formula & symmetry & theory & remark & energy relative to the Pm ordering with 22% unlike pairs [meV atom⁻¹] \\
\hline
SnHfSi2O8 & Cm & WC & doubtful: it includes the strain energy of another functional's geometry & 0.639 \\